[r2SCAN+rVV10] tetragonal Ba2La2Bi2P (I4/mmm, tetragonal): absorption of a small sphere in water (400 to 700 nm) = 13 μm²/μm³, absorption of a small sphere in water (700 to 1350 nm) = 4.4 μm²/μm³
[r2SCAN meta-GGA] hexagonal Yb3Si5 (P-62m, hexagonal): mean Bader charge (Yb) = 1.38 e, mean Bader charge (Si) = -0.83 e
[r2SCAN+rVV10] NaPaCl5 (C2/c): nearest neighbours (Pa–Cl) = 2.59 Å, nearest neighbours (Na–Cl) = 2.74 Å
[r2SCAN meta-GGA] Sc5ZrAu4 (P4/mmm): states at Fermi level with spin-orbit coupling = 0.73 per eV per atom
[r2SCAN meta-GGA] monoclinic Ba3MgSn (P21/c, monoclinic): plasma frequency = 1.38 eV, rms Fermi velocity = 2.33 ×10⁵ m/s, resistivity times mean free path = 64.2 ×10⁻¹⁶ Ω m², lowest plasma frequency = 0.95 eV, highest plasma frequency = 1.71 eV, resistivity times mean free path along best axis = 44.0 ×10⁻¹⁶ Ω m²
[r2SCAN meta-GGA] monoclinic Cu6ZnAl2 (C2/c, monoclinic): mean Bader basin volume (Cu) = 14.1 Å³, mean Bader basin volume (Zn) = 12.0 Å³, mean Bader basin volume (Al) = 7.3 Å³
[r2SCAN meta-GGA] Ni4PdAlAs (P4/mmm): plasma frequency = 2.93 eV, rms Fermi velocity = 5.39 ×10⁵ m/s, resistivity times mean free path = 32.9 ×10⁻¹⁶ Ω m², lowest plasma frequency = 2.74 eV, highest plasma frequency = 3.27 eV, resistivity times mean free path along best axis = 25.9 ×10⁻¹⁶ Ω m²
[r2SCAN+rVV10] monoclinic Rb2SnAsH (P21/m, monoclinic): energy above hull = 0.0 meV/atom, cohesive energy = 2.53 eV/atom, density = 3.92 g/cm³, formation energy with spin-orbit coupling = -0.427 eV/atom